DFT results

With PBEsol on r2SCAN+rVV10 geometries, we obtain for a vacuum-separated HfO2 (001) slab containing 6 cation planes and constructed from the non-centrosymmetric orthorhombic structure (space group Pca2_1) (polar axis c, 1×2 cell, with 2 × (OH⁻ added on the positive face and H⁺ added on the negative face), doped with 1 Ta for Hf and 1 N for O per 52 Å² cell, dopants in the outermost cation layer at the polarization's positive face) (remark: the same calculation in r2SCAN+rVV10 missed its lab check; includes a lasting rearrangement of the host) a segregation energy from the film's middle (negative if favorable) of -1.109 eV per Ta.